crystal  space group  system  experiment  functional  remark  result
Hg4Zn4Se7Te  P3m1  -  -  PET-OMat-S (machine-learned potential)  -  mean atomic volume 27.8 A^3/atom
Sc2Ru6B (scandium ruthenium boride)  Fm-3m  -  -  r²SCAN-L  -  mean atomic volume 14.4 A^3/atom
Co5Al4Si  P4/mmm  -  -  HISS  doubtful  mean atomic volume 11.1 A^3/atom
wurtzite GaAs  P63mc  +1.8% shear strain between [0001] and [1-100]  unstrained GaAs (zincblende, F-43m): electron mass 0.07 m_e  r²SCAN+D4  -  CBM effective mass 0.06 m₀
MoMnIrGe (molybdenum manganese iridium germanide)  F-43m  +2% uniaxial strain along [001]  -  r2SCAN meta-GGA  doubtful  stress along the uniaxial loading direction (positive for tension) 3.869 GPa
Hf8Mo  I4/mmm  -  -  SevenNet-l3i5 (machine-learned potential)  without LO-TO splitting  maximum zone-center phonon frequency (no LO-TO splitting) 141 1/cm
intermetallic La3Ga  P4/mmm  -  -  HSE06 hybrid DFT  doubtful: it relaxed to a cell whose proportions differ from the given one's by over 8%  mean atomic volume 33.0 A^3/atom
Sr4Sn3O10 (strontium tin oxide)  I4/mmm  -  -  mTASK  -  computed Eg (direct) 3.995 eV
ZnTi2O4  Fd-3m  -  -  DFT (PBEsol)  -  DOS within ~0.4 eV of EF 0.546 states/eV per atom
Zr5VC6 (zirconium vanadium carbide)  C2/m  -2.25% biaxial strain in the (001) plane, other dimensions held  -  PET-OMat-S (machine-learned potential)  -  elastic strain energy 21.80 meV per atom; mean in-plane normal stress in the tension-positive convention -13.20 GPa
MgRuCo2C (magnesium ruthenium cobalt carbide)  P4/mmm  -  -  r2SCAN meta-GGA  -  enthalpy of formation 0.01 eV per atom
PbSnZn2Te4 (lead tin zinc telluride)  R3m  -  -  HSE06 hybrid DFT  -  computed VBM–CBM gap 0.00 eV